{"formula": "Ge5Si3", "sg": "Cm, #8", "case": "neutral germanium self-interstitial, 32-atom simulation cell", "xc": "HSE06 hybrid DFT", "calculated gap between the highest occupied and lowest unoccupied levels [eV]": 0.161}
{"formula": "WSiC2", "sg": "P3m1, #156", "case": "niobium atom occupying a tungsten lattice site (site 1 of 2), sublattice concentration 1/8", "xc": "DFT (PBE)", "remark": "doubtful: it includes the strain energy of another functional's geometry", "substitution energy [eV]": -0.79}